Crystal & Space group & Case & Theory & ΔE vs. the undeformed cell [meV per atom] & Stress along the uniaxial loading direction (positive for tension) [GPa] \\
\hline
MnPtCu2 & I4/mmm & +4.5% uniaxial strain along [110], other dimensions held & PET-OMat-S (machine-learned potential) & 18.55 & 9.270 \\